Compound & System & Functional & Zero-point energy [eV] \\
\hline
gaseous Mg(SH)⁻ & singlet, anion of: (sulfanyl)magnesium & ωB97X-D3(BJ) & 0.211 \\
gaseous Si(nPr)Cl⁺ & doublet, cation of: chloro(propyl)silicon & ωB97X-D3(BJ) & 2.601 \\